## tetragonal MnTiPb2O6 (space group P4/mmm, tetragonal)
SevenNet-l3i5 (machine-learned potential) results
elastic tensor component C44: 82.02 GPa

## tetragonal Re2K3OBr10 (space group I4/mmm, tetragonal)
MACE-MPA-0 (machine-learned potential) results
elastic tensor component C44: 6.37 GPa